Task: estimate the DFT (PBEsol) result for a (010)-oriented In<sub>4</sub>Sn<sub>5</sub> surface in C2/m, #12 (9.6 Å film).
Answer: computed E<sub>gap</sub> 0.00 eV